DFT results

Hg2Zn3S3Se2 (R3m), I substituting for Se (site 1 of 2), 1 in 8 by r²SCAN => ΔE_sub 1.09 eV